Calculated properties

Calculations on gaseous As(iPr)Cl2 (name: dichloro(isopropyl)arsine) with binary-encounter-Bethe (BEB) theory on G0W0 levels//ωB97X-D3(BJ) (remark: not checked against measurements) yield a total electron ionization cross section at 70 eV of 19.6 Å², a total electron ionization cross section at 100 eV of 18.7 Å², a total electron ionization cross section at 200 eV of 14.3 Å², a total electron ionization cross section at 500 eV of 8.18 Å² and a total electron ionization cross section at 1000 eV of 4.90 Å². With RPBE on rescaled rev-vdW-DF2 geometries, we obtain for Nb(110) with one Nb atom 4.6 Å below the surface replaced by H (H sitting off-center within the vacancy, E_f of the vacancy included) (remark: the same calculation in rev-vdW-DF2 missed its lab check on pure metals) an E_f(H_Nb) with μ_H = ½ E(H2, g) and μ_Nb from bulk Nb of 2.04 eV. Calculations on water attack on the SiN_x model cluster SiF3-N(SiH3)2 in the aqueous phase with rupture of the Si–N bond (neat H₂O, associative path, 4 added explicit H₂O) with PBE0-D3(BJ)/SMD//B3LYP-D4 (remark: this method missed its lab check; the change with temperature is unreliable; ωB97M-V's Si-N barriers are far below those from measured etch rates) yield a lg(k/s⁻¹) per bond from Eyring theory in pure H2O at 80 °C of 6.4 and a lg(k/s⁻¹) per bond from Eyring theory in pure H2O at 160 °C of 5.9. Calculations on a hafnium–oxygen divacancy in m-hafnia (O sublattice position coordinated by 3 Hf atoms, mean separation 2.08 Å, total spin magnetization 0 μB (charge state -2), 1 μB (charge state -3), metastable state of the -3 defect) with DFT-r2SCAN (remark: such barriers missed their lab check, and real ones can be far lower) yield a classical barrier to electron trapping by the defect in charge state -2, from configuration-coordinate curves of 0.24 eV. Calculations on interstitial H in amorphous Sn-Zn oxide (Sn:Zn = 1:1) (155-atom sample no. 5) with HSE06 + transition-state theory with r²SCAN prefactors (remark: a learned potential made the glass; the activation energy is too high, to judge by measurements on In-Ga-Zn oxides) yield a log D (base 10, D in cm²/s) for the +1 charge state at 100 °C of -17.7, a log D (base 10, D in cm²/s) for the +1 charge state at 200 °C of -14.3, a log D (base 10, D in cm²/s) for the +1 charge state at 300 °C of -12.1 and a log D (base 10, D in cm²/s) for the +1 charge state at 400 °C of -10.6. Calculations on a Ga atom (bonded to 5 O; 3.05 Å from the defect) at interstitial H (charge -1; as H on metal; nearest metals Ga at 1.6 Å, In at 2.1 Å, Ga at 3.0 Å, Ga at 3.0 Å and Ga at 3.3 Å) in amorphous In-Ga oxide (In:Ga = 1:5) with DFT-r2SCAN (remark: such values missed their lab check; a learned potential made the glass; usually not the lowest form at this charge) yield a gallium-71 quadrupolar coupling C_Q of 23.2 MHz and an EFG asymmetry parameter η of 0.69. With r²SCAN+rVV10, we obtain for (Ca, Hf)-codoped w-AlN with Ca on 16.7% and Hf on 16.7% of cation sites (biaxially strained (-2%) (0001) film, single Al32Ca8Hf8N48 SQS, coherent polarization reversal through the layered hexagonal phase) a V‡ per cation site of 22.00 Å^3, a transition-state c/a ratio of 1.505 and a calculated electronic band gap (at the transition state) of 1.6 eV. Calculations on holmium-doped ZrO2 in the polar Pca2_1 phase, Ho on 6.25% of cation sites with compensating V_O on 1.56% of O sites (zero external stress, one Zr30Ho2O63 SQS supercell, one domain, index 1 for the long axis and 3 for the polar axis, pointing along P relative to fluorite) with DFT-PBEsol (remark: not checked against measurements) yield an elastic stiffness constant C11 of 347 GPa, an elastic stiffness constant C22 of 362 GPa, an elastic stiffness constant C33 of 357 GPa, an elastic stiffness constant C23 of 124 GPa, an elastic stiffness constant C13 of 113 GPa and an elastic stiffness constant C12 of 143 GPa.